Computed values

r2SCAN meta-GGA gives Po2Th (Pnma) an E_form of -1.1 eV atom⁻¹.

HSE06+D3 predicts that F2O8Sb2Sn3 (P21/c) has an E_form of -1.7 eV atom⁻¹.

r2SCAN meta-GGA gives Ga3O6Tl (Pna21) an E_form of -1.7 eV atom⁻¹.

r2SCAN+rVV10 gives ClF2Pr (R-3m) an E_form of -3.9 eV atom⁻¹.

r2SCAN+rVV10 gives AgMgBeAlSe4 (I-4) an E_form of -0.9 eV atom⁻¹.

DFT-LDA gives AlO2Pt (R-3m) an E_form of -2.3 eV atom⁻¹.

r2SCAN+rVV10 predicts that KHTe2O6F2 (P1) has an E_form of -1.5 eV atom⁻¹.

HSE06 hybrid DFT predicts that Al2CaNd2O7 (I4/mmm) has an E_form of -3.3 eV atom⁻¹.